DFT results

- As₂FeRbZr (I-4m2), ferromagnetic (101) planes stacked antiferromagnetically: DFT-PBE (remark: doubtful: it includes the strain energy of another functional's geometry) energy relative to the ferromagnetic start 69.39 meV per Fe atom